First-principles data

LuSeF (Pnma) | r2SCAN meta-GGA | volume per atom: 20.2 Å3/atom
PtAc₂SrO₆ (#14) | r2SCAN meta-GGA | mean Bader basin volume V_Bader of Sr: 15.0 Å³ | mean Bader basin volume V_Bader of Pt: 12.5 Å³ | mean Bader basin volume V_Bader of Ac: 21.8 Å³ | mean Bader basin volume V_Bader of O: 13.7 Å³
Al₄CoY₂Si₂ (#139) | r2SCAN meta-GGA | principal component of the electric field gradient at the yttrium site: 1.80 ×10²¹ V/m² | EFG asymmetry parameter η at the Y site: 0.00 | principal component of the electric field gradient at the cobalt site: 2.17 ×10²¹ V/m² | EFG asymmetry parameter η at the Co site: 0.00 | magnitude of CQ(Co): 22.1 MHz | highest Co NQR frequency: 4.73 MHz
Al₃Ir₂NiZr₃ (#189) | r2SCAN meta-GGA | reflectivity at 450 nm: 51 % | reflectivity at 550 nm: 57 % | reflectivity at 633 nm: 54 % | reflectivity at 650 nm: 54 %
AlZnPdCa (#160) | r2SCAN meta-GGA | bulk modulus B0: 60 GPa
In₃MgBa₂Ge₄ (#115) | r2SCAN meta-GGA | ħω_p (intraband, unscreened): 4.56 eV | minimum unscreened ħω_p over polarizations: 1.03 eV | first (lowest) plasmon energy: 11.48 eV | percentage of solar radiation absorbed by an opaque slab: 43 % | visible light transmittance of a 10 nm film: 20 % | width of the hyperbolic region: 0.53 eV
CaTi2Al20 (Fd-3m) | r2SCAN meta-GGA | 400–700 nm absorption cross section per volume of a sphere in water in the small-particle limit: 9.2 μm²/μm³ | 700–1350 nm absorption cross section per volume of a sphere in water in the small-particle limit: 2.2 μm²/μm³
AgPd₆Mo (#123) | r2SCAN meta-GGA | width of the hyperbolic region: 0.00 eV | mean interband ε″ (800–2500 nm): 60
MgAc₂Yb (#225) | r2SCAN meta-GGA | ε″ (interband, 0.5 eV): 51 | ε″ (interband, 0.75 eV): 44 | ε″ (interband, 1 eV): 32 | ε″ (interband, 1.25 eV): 32 | ε″ (interband, 1.5 eV): 21 | ε″ (interband, 2 eV): 21
Ru5Rh7 (Cmmm) | r2SCAN meta-GGA | mean Bader basin volume V_Bader of Ru: 13.4 Å³ | mean Bader basin volume V_Bader of Rh: 13.8 Å³
3R-molybdenum ditelluride | r2SCAN+rVV10 | mean Bader basin volume V_Bader of Mo: 16.1 Å³ | mean Bader basin volume V_Bader of Te: 30.7 Å³
Cu₂Mg₄Sr (#136) | r2SCAN meta-GGA | ε″ (interband, 3 eV): 5.2 | ε″ (interband, 5 eV): 1.8
Al₆Sr₂Ba (#191) | r2SCAN meta-GGA | per-atom electron population of the occupied Ba(5p) states: 6.0 | occupied Ba 5p band centre relative to EF: -13.48 eV | per-atom electron population of the occupied Al(3p) states: 2.6 | occupied Al 3p band centre relative to EF: -1.72 eV
GaCu₂Rh₅B₂ (#127) | r2SCAN meta-GGA | Rh 4d projected DOS at the Fermi level (states/eV per Rh atom): 0.66 | Cu 3d projected DOS at the Fermi level (states/eV per Cu atom): 0.39 | Ga 4s projected DOS at the Fermi level (states/eV per Ga atom): 0.033 | Ga 4p projected DOS at the Fermi level (states/eV per Ga atom): 0.19 | B 2p projected DOS at the Fermi level (states/eV per B atom): 0.14
AgIn3P2Te2 (P-4m2) | r2SCAN+rVV10 | hydrostatic pressure coefficient of the energy gap: 62.2 meV/GPa | calculated bandgap volume deformation potential αV: -3.49 eV | calculated direct band gap deformation potential ∂Eg,dir/∂ln V: -3.49 eV | B: 56.2 GPa
In₂K₂Sb₂O (#12) | r2SCAN+rVV10 | calculated Eg (direct): 0.90 eV | calculated E_gap with SO coupling: 0.72 eV